[Boltzmann equation in r²SCAN, with Li's mass set to 63.5] BaLi₂SiTe₄ [#121], temperature: 300, mass of: Li, mass: 63.5: share of κ_lat due to interband phonon tunnelling at 300 K (r2SCAN, Boltzmann equation, mass substitution on one element) = 11.14 %, four-phonon contribution to the total scattering rate of heat-carrying phonons at 300 K with one element's mass modified (BTE, r2SCAN) = 11.3 %, mean free path Λ_50 at which the normalized cumulative κ_lat reaches 0.5 (r²SCAN BTE, one element's mass modified, T = 300 K) = 13.1 nm, lattice thermal conductivity along the a axis at 300 K from the Boltzmann transport equation in r2SCAN with the atomic mass of one element changed = 1.23 W m⁻¹ K⁻¹, b-axis lattice thermal conductivity at 300 K (BTE, r2SCAN) with the atomic mass of one element changed = 1.23 W m⁻¹ K⁻¹, phonon thermal conductivity in the c direction at 300 K from the BTE with r2SCAN force constants and one element assigned a different mass = 0.85 W m⁻¹ K⁻¹
[r²SCAN] Nb4V2Si5 [Ibam], (110) surface: WF = 4.97 eV